Sn5C4Ge (space group R3m), (11-20) surface, 3.7 Å film by PBEsol -> conduction band minimum below the vacuum level 4.24 eV